Calculated properties

* Ba2ZnO2F2 [I4/mmm]: r2SCAN mean atomic volume 16 Å³ per atom
* CdGeO3 (cadmium metagermanate) [C2/c, monoclinic]: r2SCAN minimum germanium–oxygen bond distance d_min 1.72 Å, minimum cadmium–oxygen bond distance d_min 2.18 Å
* In6Bi [R-3, rhombohedral]: r2SCAN unscreened intraband plasma energy 8.03 eV, smallest principal Drude plasma energy ħω_p 7.95 eV, first (lowest) plasmon energy 11.37 eV, plasmonic quality factor −ε_1/ε_2 at 633 nm 1.7, solar absorptance at zero transmittance 14 %, visible light transmittance of a 10 nm film 14 %
* Y(HCO2)3 (yttrium formate) [R3m, rhombohedral]: HSE06 calculated E_g (direct) 5.87 eV, calculated band gap with SOC 5.87 eV